DFT results

RPBE ΔSCF on r2SCAN+rVV10 geometries predicts that a surface Ti atom (bonded to 9 Ti, and to N of the adsorbate; level with the adsorbate-free surface's top heavy atom; one of 2 alike) beside the adsorbed product of the step NH3 → NH2* + H* (NH3 dissociates at a bond to H) on clean Ti(0001) surface (coverage 0.84 per nm²) (remark: its lab check passed, but had no case like this; the product may have lower forms) has a binding energy of the Ti 2p3/2 photoemission line (zero at the Fermi level, calibrated using one measured line) of 453.77 eV and a Ti 2p3/2 core-level shift with respect to the substrate line of 0.03 eV.
RPBE ΔSCF on r2SCAN+rVV10 geometries gives a Ti atom (bonded to 4 O) of intact adsorbed Ti(OiPr)4 on clean Ru(0001) surface (coverage 0.63 per nm²) (remark: its lab check passed, but had no case like this; its calibration, in a metal, may not carry over; less sure for a transition metal in a compound) a binding energy of the Ti 2p3/2 photoemission line (zero at the Fermi level, calibrated using one measured line) of 455.82 eV.
PBEsol ΔSCF on r2SCAN+rVV10 geometries gives a surface Ti atom (bonded to 5 O, and to F of the adsorbate; 1.2 Å below the adsorbate-free surface's top heavy atom; one of 2 alike) beside reacted MoF6 (split into F4MoO (with O from the slab, on O and Ti) and 2 × F (on Ti)) on TiO2(110) (rutile, clean surface) (coverage 0.87 per nm²) (remark: its lab check passed, but had no case like this; its calibration, in a metal, may not carry over; other products may be lower; less sure for a transition metal in a compound) an E_B(Ti 2p3/2) (adsorbate-free surface E_vac = 0, calibrated to one experimental line) of 463.24 eV.
r2SCAN ΔSCF gives a Ti atom (bonded to 1 O at 2.15 Å, 1 C at 2.15 Å, 1 B at 2.23 Å and 2 Al at 2.78 to 2.88 Å; bonded to the added B; in the electrode's outer plane) at interstitial B (0.6 Å outside the electrode's outer plane) in a stack of Ti3AlC(001)/m-HfO2(001)/Ti3AlC(001) stack (remark: atoms' shifts narrowly missed their lab check; one small model of the interface; the stack's own moments are left out) a Ti 2p3/2 CEBE (zero at E_F, scale calibrated to one measured line) of 454.46 eV and a Ti 2p core-level shift (CLS) referenced to the mean binding energy within the electrode in the absence of the defect of 0.28 eV.
RPBE ΔSCF on r2SCAN+rVV10 geometries gives a surface Ti atom (bonded to 5 N, and to W of the adsorbate; level with the adsorbate-free surface's top heavy atom) beside the adsorbed product of the step W(CO)6 → W(CO)5* + CO* on clean (100) surface of TiN (coverage 0.86 per nm²) (remark: its lab check passed, but had no case like this; the program warned about the relaxation's electronic state; its calibration, in a metal, may not carry over; the product may have lower forms) a binding energy of the Ti 2p3/2 photoemission line (zero at the Fermi level, calibrated using one measured line) of 454.97 eV.
r2SCAN ΔSCF gives a Ti atom (bonded to 6 N at 2.08 to 2.37 Å; bonded to the added N; in the electrode's outer plane) at N on O's site (2.4 Å into the amorphous HfO2 from the electrode's outer plane) in a stack of amorphous HfO2 layer between (001)-oriented TiN electrodes (remark: atoms' shifts narrowly missed their lab check; one small model of the interface; the stack has a lower, rebuilt form; includes a wider rearrangement of the stack) a Ti 2p3/2 CEBE (zero at E_F, scale calibrated to one measured line) of 455.19 eV and a Ti 2p core-level shift (CLS) referenced to the mean binding energy within the electrode in the absence of the defect of 0.01 eV.
r2SCAN ΔSCF on r2SCAN+rVV10 geometries predicts that a Ti atom (bonded to 4 O, and to O of the surface) of intact adsorbed Ti(OMe)4 on hydroxylated monoclinic HfO2(-111) surface (2.3 terminal OH/nm², 2.3 bridging OH/nm²) (coverage 0.76 per nm²) (remark: its lab check passed, but had no case like this; its calibration, in a metal, may not carry over; a bond of the surface opens; less sure, as electrons probably drifted into a level that the hole pulls down; less sure for a transition metal in a compound) has an E_B(Ti 2p3/2) (adsorbate-free surface E_vac = 0, calibrated to one experimental line) of 463.25 eV.
r2SCAN ΔSCF predicts that a Ti atom (bonded to 1 H at 1.92 Å and 5 N at 2.04 to 2.16 Å; bonded to the added H; 1.9 Å into the electrode from the electrode's outer plane) at interstitial H (3.6 Å into the electrode from the electrode's outer plane) in a stack of amorphous Al2O3 layer between (001)-oriented TiN electrodes (remark: atoms' shifts narrowly missed their lab check; one small model of the interface; the stack has a lower, rebuilt form) has a Ti 2p3/2 CEBE (zero at E_F, scale calibrated to one measured line) of 454.90 eV and a Ti 2p core-level shift (CLS) referenced to the mean binding energy within the electrode in the absence of the defect of -0.28 eV.
PBEsol ΔSCF on r2SCAN+rVV10 geometries predicts that a Ti atom (in C6H18N3Ti; bonded to 3 N, and to As of the surface) of the adsorbed product of the step Ti(NMe2)4 → Ti(NMe2)3* + NMe2* on clean (110) surface of GaAs (coverage 0.74 per nm²) (remark: its lab check passed, but had no case like this; its calibration, in a metal, may not carry over; the product may have lower forms; less sure, as electrons probably drifted into a level that the hole pulls down; less sure for a transition metal in a compound) has an E_B(Ti 2p3/2) (adsorbate-free surface E_vac = 0, calibrated to one experimental line) of 460.40 eV.
PBEsol ΔSCF on r2SCAN geometries gives a Ti atom (bonded to 1 H at 1.75 Å and 6 N at 2.12 to 2.27 Å; bonded to the added H; 4.3 Å into the electrode from the electrode's outer plane) at interstitial H (3.3 Å into the electrode from the electrode's outer plane) in a stack of MIM structure with a monoclinic ZrO2(010) dielectric, TiN(001) electrodes and 5.5 × 10¹⁴ cm⁻² of excess O (remark: atoms' shifts narrowly missed their lab check; one small model of the interface; a lower structure may be missing) a Ti 2p3/2 CEBE (zero at E_F, scale calibrated to one measured line) of 455.48 eV, a Ti 2p core-level shift (CLS) referenced to the mean binding energy within the electrode in the absence of the defect of -0.01 eV, an initial-state term of the Ti 2p XPS chemical shift, measured from the mean peak position within the electrode of the model without the defect of -0.02 eV and a ΔE_B(Ti 2p), final-state component, with zero at the mean line inside the electrode of the defect-free stack of 0.01 eV.
r2SCAN ΔSCF on r2SCAN+rVV10 geometries predicts that a Ti atom (in C6H18N3Ti; bonded to 3 N, and to O of the surface) of the adsorbed product of the step O-H* + Ti(NMe2)4 → O-Ti(NMe2)3* + HNMe2 on Ge(100)-(2×1), with one OH and one H on each dimer, and every OH on the same side of the row (coverage 0.78 per nm²) (remark: its lab check passed, but had no case like this; its calibration, in a metal, may not carry over; the product may have lower forms; less sure, as electrons probably drifted into a level that the hole pulls down; less sure for a transition metal in a compound) has an E_B(Ti 2p3/2) (adsorbate-free surface E_vac = 0, calibrated to one experimental line) of 460.36 eV.
r2SCAN ΔSCF on r2SCAN+rVV10 geometries gives a Ti atom (in C6H18N3Ti; bonded to 3 N, and to F of the surface) of reacted Ti(NMe2)4 (split into C6H18FN3Ti (with F from the slab, with no bond to the surface) and C2H6N (on Si)) on dimerized Si(100) (2×1) with a monolayer of F, one on each dimer atom (coverage 0.85 per nm²) (remark: its lab check passed, but had no case like this; its calibration, in a metal, may not carry over; other products may be lower; less sure for a transition metal in a compound) an E_B(Ti 2p3/2) (adsorbate-free surface E_vac = 0, calibrated to one experimental line) of 461.77 eV.